Relaxed structures from a DFT study of these cases:
- Fe on Ga's site with added H near the interface of Al2O3 on GaN(0001)
- Fe on Ga's site near the interface of Al2O3 on GaN(0001)

They can include metastable forms and reference structures, such as a clean host or a free molecule. Learned potentials proposed many of the starting structures, and made any amorphous part.

A periodic cell (Al52FeGa74H5N75O79, charge +3, net moment 1 μB), relaxed in r2SCAN:
286
Lattice="11.4785 0 0 -0.4415 11.47 0 -0.3313 -0.3754 23.6772" pbc="T T T"
N 7.867 5.505 0.045
N 0.8 10.094 0.043
N 8.742 2.47 0.115
N 2.528 4.012 0.059
N 10.953 4.793 0.119
N 6.547 0.183 0.221
N 0.335 1.695 0.187
N 4.756 6.268 0.165
N 1.686 7.068 0.247
N 6.973 8.559 0.152
N 3.911 9.369 0.177
N 10.047 7.841 0.3
N 9.158 10.901 0.286
Ga 5.162 1.492 0.651
Ga 2.158 2.206 0.677
Ga 7.353 3.751 0.666
Ga 4.305 4.478 0.734
Ga 2.551 10.634 0.724
Ga 8.304 0.744 0.844
Ga 10.477 3.02 0.761
Ga 1.226 5.25 0.783
Ga 9.579 6.016 0.798
Ga 6.557 6.76 0.764
Ga 3.484 7.58 0.798
Ga 0.345 8.366 0.825
Ga 5.675 9.838 0.802
Ga 10.97 11.345 0.787
Ga 8.689 9.097 0.88
N 5.203 1.453 2.648
N 2.114 2.215 2.659
N 10.512 2.98 2.723
N 7.408 3.739 2.673
N 4.311 4.496 2.701
N 1.234 5.273 2.737
N 6.538 6.794 2.728
N 3.443 7.563 2.742
N 5.667 9.864 2.743
N 2.558 10.631 2.701
N 10.965 11.381 2.744
N 8.301 0.7 2.779
N 9.624 6.026 2.759
N 0.365 8.339 2.774
N 8.737 9.1 2.814
Ga 3.45 0.957 3.305
Ga 0.364 1.704 3.348
Ga 5.654 3.224 3.319
Ga 2.555 3.982 3.349
Ga 4.774 6.275 3.346
Ga 3.895 9.354 3.336
Ga 6.52 0.192 3.354
Ga 8.738 2.493 3.367
Ga 10.953 4.753 3.384
Ga 7.852 5.505 3.356
Ga 1.685 7.048 3.381
Ga 10.071 7.809 3.386
Ga 6.969 8.572 3.394
Ga 0.816 10.121 3.376
Ga 9.191 10.891 3.394
N 6.532 0.188 5.306
N 3.448 0.975 5.26
N 0.357 1.688 5.33
N 8.751 2.475 5.327
N 5.657 3.243 5.279
N 2.541 3.996 5.314
N 10.95 4.749 5.345
N 7.86 5.526 5.31
N 4.764 6.295 5.301
N 6.981 8.587 5.338
N 3.902 9.349 5.283
N 1.669 7.056 5.35
N 10.082 7.817 5.361
N 0.823 10.12 5.351
N 9.204 10.882 5.364
Ga -0.064 -0.09 5.948
Ga 5.208 1.47 5.927
Ga 7.415 3.748 5.948
Ga 4.32 4.508 5.916
Ga 6.533 6.798 5.945
Ga 3.447 7.576 5.935
Ga 0.365 8.345 5.936
Ga 5.656 9.875 5.944
Ga 2.618 10.659 5.869
Ga 8.294 0.692 5.955
Ga 2.118 2.213 5.958
Ga 10.514 2.964 5.98
Ga 1.226 5.269 5.986
Ga 9.617 6.022 5.963
Ga 8.743 9.09 5.976
N 2.774 10.721 7.796
N 8.288 0.678 7.911
N 5.207 1.488 7.872
N 2.091 2.205 7.926
N 10.528 2.929 7.946
N 7.424 3.743 7.898
N 4.306 4.517 7.86
N 9.599 6.003 7.917
N 6.53 6.808 7.89
N 3.418 7.588 7.888
N 8.737 9.077 7.929
N 5.66 9.888 7.891
N 1.203 5.291 7.962
N 0.312 8.362 7.992
N -0.521 11.309 8.002
H 1.839 10.452 8.1
Ga 5.644 3.256 8.504
Ga 2.57 3.995 8.541
Ga 4.762 6.298 8.49
Ga 6.951 8.602 8.527
Ga 3.92 9.351 8.528
Ga 6.498 0.215 8.555
Ga 3.474 1.005 8.569
Ga 8.734 2.456 8.556
Ga 10.9 4.741 8.597
Ga 7.822 5.52 8.57
Ga 1.715 7.051 8.613
Ga 9.959 7.741 8.632
Ga 9.081 10.861 8.621
Ga 0.37 1.691 8.663
Fe 0.165 9.896 8.854
N 5.608 3.254 10.427
N 4.753 6.326 10.407
N 6.452 0.257 10.497
N 3.375 0.929 10.507
N 8.722 2.448 10.485
N 2.584 3.977 10.492
N 7.784 5.53 10.526
N 6.953 8.668 10.453
N 3.824 9.374 10.452
N 0.729 9.993 10.518
N 0.322 1.624 10.629
N 10.857 4.741 10.561
N 1.674 7.036 10.569
N 10.016 7.73 10.566
N 9.16 10.884 10.554
Ga 1.207 5.201 11.023
Ga 7.367 3.715 11.058
Ga 4.363 4.561 11.078
Ga 6.481 6.867 11.094
Ga 3.478 7.596 11.105
Ga 8.718 9.101 11.141
Ga 5.606 9.933 11.08
Ga 8.221 0.687 11.21
Ga 5.121 1.53 11.178
Ga 2.112 2.214 11.199
Ga 10.446 2.935 11.169
Ga 2.551 10.625 11.171
Ga 9.492 5.988 11.316
Ga 0.266 8.136 11.323
Ga 11.302 -0.141 11.368
H 8.266 0.594 12.738
O 1.098 5.021 12.841
O 6.567 7.405 12.843
O 4.722 1.952 12.946
O 7.301 3.341 12.865
O 4.789 4.79 12.904
O 3.876 7.528 12.889
O 9.063 8.945 12.943
O 5.284 10.036 12.876
O 1.82 2.434 13.011
O 2.51 10.803 13.03
O 10.388 2.998 13.085
O -0.248 10.67 13.059
O 9.021 6.121 13.153
O 0.211 7.816 13.177
Al 8.118 7.659 13.699
Al 5.599 3.307 13.754
Al 0.516 3.576 13.806
Al 5.278 8.431 13.825
Al 8.71 2.909 13.907
Al 4.055 6.082 13.91
Al 0.857 6.356 13.974
Al 4.104 10.954 13.965
Al 10.543 9.165 14.128
Al 1.128 11.096 14.314
Al 2.889 2.361 14.455
O 8.67 1.33 14.748
O 2.459 6.176 14.747
O -0.266 5.21 14.846
Al 9.356 5.738 14.94
O 6.952 8.647 14.858
O 5.564 0.494 15.002
O 4.133 3.581 14.973
O 4.23 9.462 14.974
O 3.104 0.671 15.123
O 5.076 6.887 15.07
O 9.643 7.634 15.106
O 0.438 0.747 15.188
O 6.673 2.984 15.211
O 8.969 4.032 15.186
O 0.686 9.565 15.21
O 9.439 10.262 15.219
O 1.413 3.098 15.322
Al 10.159 0.518 15.394
Al 7.048 1.183 15.597
O 7.534 5.972 15.651
Al 7.953 9.661 15.948
Al 6.495 7.341 16.139
Al 7.451 4.242 16.28
Al 4.541 0.85 16.502
Al 2.471 6.524 16.482
Al 0.659 2.019 16.635
O 7.268 11.117 16.572
Al 4.32 3.963 16.704
Al -0.112 5.15 16.655
Al 4.088 9.195 16.668
O 10.349 1.54 16.815
O 0.752 6.661 16.775
O 2.638 8.23 16.843
Al 0.956 8.973 16.868
O 9.753 5.843 16.959
Al 9.591 7.624 17.049
O 7.952 8.292 17.087
O 6.165 1.468 17.21
O 3.805 2.358 17.247
O 5.9 4.538 17.337
O 3.191 5.207 17.402
O 5.334 8.083 17.358
O 10.734 8.919 17.431
O 0.125 3.644 17.502
O 3.996 10.781 17.474
O 8.495 3.845 17.767
Al 9.513 2.464 18.031
Al 7.138 0.379 18.09
O 1.537 1.413 18.118
O 1.535 9.824 18.448
Al 9.054 5.372 18.701
O 8.492 1.191 18.767
Al 3.268 2.307 18.933
O 9.676 7.216 19.005
Al 5.069 7.691 19.067
Al 10.283 9.349 19.105
Al 1.545 -0.034 19.177
Al 5.878 4.643 19.161
O 5.913 10.805 19.265
O -0.623 11.057 19.289
Al 0.316 3.492 19.372
O 2.148 3.677 19.393
Al 2.916 5.334 19.367
O 4.637 6.019 19.407
O 1.642 6.648 19.421
O 3.744 8.824 19.45
O 8.695 10.141 19.389
Al 4.103 10.662 19.373
O 10.559 2.23 19.471
O 10.695 4.97 19.464
O 3.391 0.602 19.604
O 4.809 3.268 19.645
Al 1.933 8.452 19.642
Al 9.874 0.528 19.688
O 7.515 5.213 19.696
Al -0.219 6.683 19.831
O 6.499 8.102 19.942
Al 7.12 9.694 19.869
O 0.095 8.518 20.084
O 1.581 -0.288 21.132
O 0.523 3.621 21.312
O 3.031 5.165 21.3
O 3.983 10.632 21.335
O 9.336 0.652 21.422
O 6.72 2.074 21.361
Al 5.228 2.945 21.506
O 5.798 4.768 21.538
O 2.03 8.637 21.472
O 3.415 2.292 21.56
O 8.949 3.864 21.58
Al 7.592 5.137 21.619
O 10.782 6.33 21.572
O 7.241 9.765 21.645
Al 3.163 0.463 21.653
O 8.02 6.92 21.732
Al 2.233 3.65 21.82
O 4.835 7.644 21.75
O 10.03 9.273 21.768
Al 0.473 9.592 21.755
Al 8.343 2.143 21.892
Al 10.599 4.526 21.895
Al 6.633 8.074 21.874
Al 4.478 5.901 21.967
Al 3.662 9.004 21.983
Al 9.624 7.537 22.143
Al 8.766 10.49 22.132
H -0.025 1.298 22.842
H 6.253 -0.216 22.876
H 1.348 6.723 22.903
N 3.094 0.518 23.648
N 5.267 2.872 23.651

A periodic cell (Al52FeGa74H5N75O79, charge +3, net moment 1 μB), relaxed in r2SCAN:
286
Lattice="11.4785 0 0 -0.4415 11.47 0 -0.3313 -0.3754 23.6772" pbc="T T T"
N 7.853 5.504 0.044
N 8.728 2.47 0.098
N 2.522 4.015 0.07
N 10.947 4.798 0.117
N 0.79 10.097 0.061
N 6.523 0.175 0.223
N 0.33 1.691 0.214
N 4.741 6.27 0.174
N 1.684 7.063 0.249
N 6.951 8.555 0.152
N 3.902 9.365 0.185
N 10.038 7.833 0.289
N 9.15 10.897 0.307
Ga 5.153 1.494 0.657
Ga 2.168 2.208 0.666
Ga 10.457 3.029 0.735
Ga 7.343 3.748 0.659
Ga 4.307 4.473 0.74
Ga 2.556 10.636 0.713
Ga 8.275 0.752 0.813
Ga 1.219 5.244 0.785
Ga 9.566 6.007 0.79
Ga 6.547 6.751 0.763
Ga 3.478 7.577 0.81
Ga 0.336 8.345 0.802
Ga 5.662 9.831 0.814
Ga 10.959 11.341 0.797
Ga 8.67 9.072 0.856
N 5.173 1.453 2.667
N 2.128 2.221 2.655
N 10.48 3.002 2.698
N 7.388 3.738 2.677
N 4.304 4.499 2.717
N 1.222 5.267 2.746
N 6.521 6.788 2.735
N 2.559 10.635 2.697
N 8.251 0.718 2.751
N 9.604 6.024 2.757
N 3.43 7.572 2.766
N 0.347 8.313 2.755
N 8.704 9.07 2.79
N 5.644 9.861 2.767
N 10.938 11.387 2.818
Ga 3.429 0.95 3.326
Ga 0.365 1.789 3.26
Ga 5.636 3.225 3.321
Ga 2.554 3.994 3.349
Ga 4.758 6.276 3.348
Ga 0.841 10.072 3.295
Ga 9.077 10.869 3.288
Ga 6.484 0.197 3.354
Ga 8.714 2.5 3.351
Ga 10.933 4.768 3.376
Ga 7.832 5.504 3.351
Ga 1.673 7.038 3.381
Ga 10.049 7.802 3.368
Ga 6.936 8.56 3.393
Ga 3.873 9.36 3.362
Ga 11.339 -0.061 5.295
N 6.509 0.186 5.317
N 3.408 0.938 5.318
N 0.352 1.745 5.268
N 8.742 2.472 5.322
N 5.64 3.225 5.297
N 2.534 3.993 5.324
N 10.94 4.752 5.346
N 7.849 5.521 5.317
N 4.753 6.296 5.314
N 10.063 7.819 5.35
N 6.955 8.59 5.349
N 3.845 9.369 5.346
N 0.784 10.107 5.299
N 9.117 10.869 5.286
N 1.652 7.06 5.362
Ga 8.271 0.699 5.948
Ga 5.184 1.453 5.94
Ga 7.404 3.741 5.944
Ga 4.316 4.503 5.919
Ga 6.527 6.793 5.945
Ga 3.435 7.564 5.949
Ga 0.335 8.341 5.934
Ga 5.63 9.876 5.95
Ga 2.526 10.64 5.941
Ga 2.105 2.218 5.967
Ga 10.495 2.973 5.976
Ga 1.218 5.265 5.983
Ga 9.608 6.022 5.958
Ga 8.728 9.082 5.958
H -0.078 11.319 7.255
N 8.325 0.656 7.907
N 5.164 1.424 7.895
N 2.094 2.203 7.938
N 10.541 2.926 7.948
N 7.43 3.729 7.901
N 4.322 4.506 7.868
N 9.633 6.033 7.919
N 6.554 6.812 7.894
N 3.437 7.563 7.905
N 8.776 9.091 7.915
N 5.62 9.883 7.904
N 1.216 5.278 7.966
N 0.4 8.431 7.997
N 2.42 10.568 7.987
N -0.377 11.284 8.231
Ga 5.643 3.228 8.504
Ga 4.792 6.285 8.498
Ga 6.97 8.607 8.522
Ga 6.521 0.196 8.561
Ga 3.419 0.962 8.607
Ga 8.747 2.446 8.556
Ga 2.592 3.992 8.553
Ga 10.911 4.747 8.6
Ga 7.848 5.521 8.565
Ga 1.736 7.024 8.619
Ga 10.02 7.784 8.625
Ga 3.887 9.324 8.562
Ga 9.166 10.849 8.606
Ga 0.392 1.743 8.727
Fe 0.857 9.974 8.729
N 5.644 3.253 10.422
N 4.794 6.32 10.414
N 7.004 8.669 10.446
N 6.506 0.246 10.498
N 3.413 0.932 10.538
N 8.756 2.446 10.486
N 2.617 3.972 10.507
N 7.826 5.533 10.521
N 3.872 9.366 10.483
N 0.843 10.006 10.471
N 9.234 10.88 10.531
N 10.886 4.745 10.564
N 1.714 7.022 10.577
N 10.076 7.754 10.551
N 0.364 1.655 10.675
Ga 1.237 5.195 11.035
Ga 7.401 3.718 11.058
Ga 4.399 4.556 11.085
Ga 6.523 6.866 11.09
Ga 3.515 7.579 11.119
Ga 8.772 9.109 11.132
Ga 5.662 9.925 11.089
Ga 8.282 0.677 11.201
Ga 5.183 1.527 11.175
Ga 10.467 2.947 11.193
Ga 2.636 10.636 11.231
Ga -0.105 -0.139 11.333
Ga 2.159 2.226 11.254
Ga 9.533 6.004 11.311
Ga 0.327 8.148 11.309
H 8.339 0.563 12.727
O 6.595 7.407 12.836
O 4.802 1.918 12.934
O 7.324 3.351 12.865
O 4.798 4.777 12.915
O 1.112 5.019 12.851
O 3.897 7.517 12.902
O 9.093 8.945 12.934
O 5.323 10.026 12.882
O -0.187 10.649 13.019
O 1.85 2.45 13.061
O 10.397 3.005 13.099
O 9.047 6.126 13.145
O 2.556 10.812 13.07
O 0.244 7.821 13.17
Al 8.144 7.665 13.697
Al 5.613 3.293 13.757
Al 0.513 3.59 13.829
Al 5.304 8.413 13.834
Al 8.716 2.911 13.917
Al 4.066 6.07 13.926
Al 0.87 6.357 13.98
Al 4.158 10.941 13.973
Al 10.571 9.164 14.119
Al 1.149 11.117 14.322
Al 2.856 2.381 14.547
O 8.667 1.327 14.744
O -0.262 5.207 14.843
O 2.469 6.176 14.76
Al 9.363 5.737 14.941
O 6.975 8.642 14.856
O 5.564 0.496 15.025
O 4.141 3.576 14.987
O 4.259 9.451 14.981
O 5.102 6.88 15.067
O 9.668 7.633 15.1
O 3.083 0.692 15.17
O 0.424 0.764 15.154
O 6.687 2.984 15.216
O 8.988 4.028 15.197
O 0.699 9.591 15.213
O 9.45 10.256 15.201
Al 10.151 0.512 15.387
O 1.385 3.12 15.368
Al 7.053 1.184 15.611
O 7.547 5.966 15.642
Al 7.969 9.66 15.951
Al 6.515 7.336 16.145
Al 7.466 4.24 16.292
Al 4.54 0.847 16.522
Al 2.46 6.514 16.502
O 7.283 11.117 16.577
Al 0.636 1.995 16.652
Al 4.341 3.965 16.722
Al -0.125 5.112 16.659
Al 4.092 9.183 16.675
O 10.342 1.49 16.832
O 0.754 6.597 16.81
O 2.624 8.231 16.836
Al 0.973 9.035 16.881
O 9.75 5.839 16.956
Al 9.617 7.62 17.047
O 7.973 8.285 17.081
O 6.171 1.465 17.221
O 3.811 2.363 17.26
O 5.919 4.54 17.349
O 3.212 5.207 17.408
O 5.341 8.073 17.36
O 10.754 8.923 17.429
O 0.05 3.6 17.516
O 3.998 10.772 17.478
O 8.507 3.839 17.776
Al 9.548 2.47 18.038
Al 7.154 0.382 18.101
O 1.533 1.398 18.111
O 1.548 9.84 18.459
Al 9.056 5.371 18.707
O 8.504 1.2 18.775
Al 3.281 2.317 18.951
O 9.69 7.224 18.999
Al 5.072 7.689 19.073
Al 10.28 9.34 19.108
Al 1.543 -0.027 19.192
Al 5.883 4.647 19.18
O 5.916 10.809 19.27
O -0.623 11.047 19.298
Al 0.313 3.49 19.393
O 2.138 3.68 19.371
Al 2.922 5.33 19.376
O 4.641 6.02 19.411
O 1.656 6.651 19.432
O 3.745 8.823 19.443
O 8.691 10.137 19.379
Al 4.104 10.662 19.379
O 10.572 2.216 19.496
O 10.7 4.973 19.462
O 3.394 0.606 19.608
Al 9.875 0.521 19.694
O 4.8 3.278 19.65
O 7.521 5.218 19.702
Al 1.937 8.454 19.651
Al -0.206 6.684 19.827
O 6.498 8.107 19.948
Al 7.12 9.698 19.88
O 0.1 8.519 20.084
O 1.579 -0.282 21.139
O 6.719 2.083 21.34
O 0.528 3.631 21.317
O 3.032 5.159 21.302
O 3.981 10.629 21.337
O 9.334 0.644 21.428
Al 5.229 2.945 21.526
O 5.794 4.772 21.538
O 2.027 8.646 21.48
O 3.407 2.296 21.557
O 8.951 3.868 21.577
Al 7.589 5.138 21.634
O 10.784 6.333 21.566
Al 3.164 0.466 21.658
O 8.015 6.923 21.732
O 4.826 7.643 21.748
O 7.245 9.764 21.655
Al 2.232 3.653 21.844
O 10.031 9.275 21.77
Al 0.469 9.598 21.761
Al 8.337 2.144 21.88
Al 10.598 4.532 21.9
Al 6.625 8.073 21.881
Al 4.471 5.9 21.982
Al 3.66 9.002 21.997
Al 9.621 7.535 22.135
Al 8.767 10.489 22.148
H 6.213 -0.234 22.878
H -0.029 1.274 22.869
H 1.36 6.709 22.905
N 3.09 0.519 23.645
N 5.255 2.871 23.657

A periodic cell (Al52FeGa74H5N75O79, charge +4), relaxed in r2SCAN:
286
Lattice="11.4785 0 0 -0.4415 11.47 0 -0.3313 -0.3754 23.6772" pbc="T T T"
N 0.798 10.093 0.049
N 8.737 2.469 0.121
N 2.525 4.012 0.063
N 10.948 4.793 0.123
N 7.862 5.504 0.052
N 6.543 0.181 0.226
N 0.332 1.695 0.191
N 4.752 6.267 0.17
N 1.683 7.067 0.25
N 6.969 8.557 0.157
N 3.907 9.367 0.18
N 10.043 7.84 0.306
N 9.154 10.9 0.291
Ga 5.157 1.491 0.654
Ga 2.155 2.205 0.677
Ga 7.349 3.751 0.671
Ga 4.3 4.479 0.735
Ga 2.548 10.634 0.724
Ga 8.299 0.743 0.846
Ga 10.474 3.019 0.762
Ga 1.22 5.25 0.784
Ga 9.575 6.015 0.801
Ga 6.552 6.76 0.767
Ga 3.478 7.58 0.8
Ga 0.341 8.365 0.824
Ga 5.67 9.838 0.803
Ga 10.966 11.345 0.788
Ga 8.684 9.097 0.882
N 5.201 1.45 2.654
N 2.112 2.213 2.663
N 10.509 2.979 2.727
N 7.406 3.737 2.68
N 4.309 4.493 2.705
N 1.232 5.272 2.742
N 6.535 6.792 2.733
N 3.44 7.562 2.747
N 5.665 9.861 2.747
N 2.557 10.63 2.705
N 10.963 11.38 2.749
N 8.299 0.698 2.783
N 9.622 6.025 2.764
N 0.362 8.336 2.776
N 8.735 9.097 2.82
Ga 3.448 0.955 3.306
Ga 0.363 1.705 3.343
Ga 5.651 3.221 3.32
Ga 2.552 3.98 3.349
Ga 4.771 6.272 3.346
Ga 3.894 9.353 3.338
Ga 6.517 0.19 3.354
Ga 8.735 2.491 3.367
Ga 10.95 4.751 3.385
Ga 7.849 5.503 3.357
Ga 1.681 7.046 3.384
Ga 10.07 7.807 3.387
Ga 6.965 8.57 3.394
Ga 0.816 10.118 3.369
Ga 9.187 10.889 3.387
N 6.533 0.185 5.311
N 3.447 0.971 5.265
N 0.357 1.689 5.334
N 8.75 2.472 5.331
N 5.656 3.239 5.283
N 2.538 3.995 5.317
N 10.949 4.747 5.348
N 7.859 5.523 5.314
N 4.762 6.293 5.305
N 6.98 8.583 5.341
N 3.9 9.347 5.288
N 1.665 7.056 5.361
N 10.084 7.815 5.367
N 0.823 10.117 5.35
N 9.203 10.877 5.367
Ga -0.064 -0.094 5.911
Ga 8.295 0.689 5.949
Ga 5.207 1.466 5.925
Ga 7.414 3.744 5.947
Ga 4.318 4.505 5.915
Ga 6.531 6.795 5.944
Ga 3.445 7.576 5.936
Ga 0.361 8.35 5.947
Ga 5.655 9.872 5.942
Ga 2.616 10.656 5.875
Ga 2.12 2.211 5.956
Ga 10.511 2.964 5.98
Ga 1.224 5.268 5.988
Ga 9.615 6.02 5.963
Ga 8.741 9.085 5.97
N 2.76 10.713 7.805
N 8.306 0.667 7.912
N 5.21 1.48 7.874
N 2.095 2.204 7.927
N 10.529 2.927 7.949
N 7.427 3.737 7.9
N 4.306 4.514 7.861
N 9.599 6.002 7.92
N 6.528 6.802 7.892
N 3.414 7.588 7.891
N 8.736 9.065 7.93
N 5.66 9.883 7.894
N 1.201 5.293 7.966
N 0.304 8.398 8.019
N -0.457 11.289 8.008
H 1.828 10.444 8.119
Ga 5.644 3.252 8.502
Ga 2.571 3.998 8.542
Ga 4.759 6.292 8.492
Ga 6.945 8.591 8.526
Ga 3.915 9.351 8.524
Ga 6.501 0.209 8.551
Ga 3.474 0.996 8.566
Ga 8.737 2.453 8.557
Ga 10.9 4.739 8.598
Ga 7.82 5.513 8.572
Ga 1.705 7.059 8.61
Ga 9.96 7.734 8.634
Ga 9.064 10.834 8.626
Ga 0.377 1.705 8.663
Fe 0.118 9.922 8.899
N 5.61 3.251 10.423
N 4.757 6.323 10.408
N 0.769 9.981 10.44
N 6.458 0.252 10.494
N 3.377 0.928 10.509
N 8.724 2.443 10.487
N 2.589 3.973 10.493
N 7.786 5.526 10.527
N 6.958 8.665 10.454
N 3.82 9.37 10.455
N 0.327 1.634 10.629
N 10.858 4.743 10.562
N 1.682 7.027 10.569
N 10.022 7.728 10.572
N 9.173 10.882 10.555
Ga 1.211 5.19 11.029
Ga 7.367 3.713 11.06
Ga 4.367 4.558 11.082
Ga 6.484 6.862 11.1
Ga 3.482 7.587 11.112
Ga 5.62 9.93 11.089
Ga 8.221 0.689 11.214
Ga 5.136 1.531 11.179
Ga 2.121 2.22 11.212
Ga 10.443 2.945 11.176
Ga 8.722 9.097 11.152
Ga 2.606 10.642 11.205
Ga 9.489 5.98 11.329
Ga 0.271 8.082 11.337
Ga 11.285 -0.09 11.384
H 8.283 0.565 12.739
O 1.098 5.013 12.845
O 6.568 7.405 12.844
O 4.737 1.931 12.941
O 7.301 3.328 12.862
O 4.794 4.781 12.905
O 3.879 7.525 12.893
O 9.067 8.933 12.946
O 5.279 10.038 12.876
O 1.822 2.428 13.019
O -0.224 10.643 13.016
O 2.513 10.792 13.041
O 10.385 2.992 13.086
O 9.022 6.113 13.158
O 0.216 7.798 13.184
Al 8.116 7.65 13.711
Al 5.598 3.293 13.758
Al 0.509 3.572 13.815
Al 5.279 8.43 13.835
Al 8.704 2.909 13.914
Al 4.064 6.076 13.912
Al 0.865 6.342 13.99
Al 4.108 10.96 13.982
Al 10.54 9.142 14.144
Al 1.131 11.088 14.324
Al 2.875 2.354 14.477
O 8.667 1.323 14.74
O 2.47 6.162 14.747
O -0.262 5.195 14.851
O 6.952 8.647 14.858
O 5.565 0.499 15.014
O 4.133 3.565 14.973
Al 9.36 5.734 14.952
O 4.236 9.464 14.98
O 3.101 0.658 15.122
O 5.08 6.886 15.07
O 9.644 7.632 15.107
O 0.427 0.74 15.167
O 6.679 2.982 15.21
O 8.97 4.029 15.191
O 0.677 9.555 15.203
O 9.437 10.259 15.209
O 1.406 3.089 15.329
Al 10.151 0.515 15.398
Al 7.052 1.184 15.606
O 7.537 5.974 15.649
Al 7.954 9.661 15.95
Al 6.496 7.341 16.147
Al 7.45 4.242 16.283
Al 4.548 0.849 16.517
Al 2.481 6.525 16.481
Al 0.653 2.019 16.644
O 7.278 11.121 16.576
Al 4.318 3.96 16.704
Al -0.105 5.154 16.662
O 0.755 6.676 16.748
Al 4.09 9.197 16.676
O 10.347 1.543 16.813
O 2.642 8.23 16.838
Al 0.951 8.951 16.866
O 9.757 5.841 16.956
Al 9.585 7.62 17.063
O 7.949 8.291 17.088
O 6.171 1.47 17.218
O 3.804 2.356 17.248
O 5.898 4.539 17.333
O 3.186 5.202 17.402
O 5.333 8.08 17.363
O 10.727 8.918 17.43
O 0.129 3.647 17.508
O 3.999 10.781 17.482
O 8.494 3.846 17.769
Al 9.512 2.464 18.035
Al 7.142 0.377 18.098
O 1.539 1.407 18.113
O 1.528 9.816 18.444
Al 9.05 5.368 18.707
O 8.493 1.192 18.774
Al 3.264 2.304 18.934
O 9.669 7.206 19.002
Al 5.066 7.689 19.072
Al 10.287 9.36 19.103
Al 1.548 -0.039 19.173
Al 5.874 4.643 19.158
O 5.915 10.803 19.271
O -0.623 11.063 19.287
Al 0.314 3.494 19.38
O 2.146 3.673 19.399
Al 2.91 5.333 19.37
O 4.633 6.016 19.407
O 1.634 6.646 19.414
O 8.696 10.142 19.395
Al 4.105 10.661 19.382
O 10.56 2.23 19.472
O 10.69 4.968 19.472
O 3.74 8.823 19.454
O 3.389 0.6 19.607
O 4.808 3.266 19.644
Al 1.927 8.45 19.643
Al 9.875 0.531 19.695
O 7.509 5.21 19.699
Al -0.227 6.684 19.836
O 6.497 8.1 19.947
Al 7.121 9.691 19.873
O 0.086 8.517 20.085
O 1.579 -0.292 21.133
O 0.519 3.621 21.317
O 3.025 5.167 21.303
O 3.981 10.632 21.34
O 9.334 0.654 21.429
O 6.71 2.07 21.375
Al 5.22 2.946 21.501
O 5.791 4.766 21.545
O 2.024 8.632 21.474
O 3.414 2.293 21.564
O 8.942 3.864 21.584
Al 7.585 5.137 21.619
O 10.777 6.331 21.577
O 7.239 9.764 21.65
Al 3.159 0.462 21.653
O 8.015 6.918 21.738
Al 2.229 3.65 21.82
O 4.832 7.643 21.755
O 10.029 9.273 21.777
Al 0.469 9.59 21.757
Al 8.339 2.143 21.896
Al 10.593 4.527 21.895
Al 6.629 8.073 21.876
Al 4.472 5.901 21.97
Al 3.657 9.001 21.982
Al 9.618 7.538 22.146
Al 8.763 10.49 22.135
H -0.029 1.299 22.845
H 6.246 -0.215 22.88
H 1.344 6.722 22.905
N 3.091 0.518 23.652
N 5.264 2.87 23.66
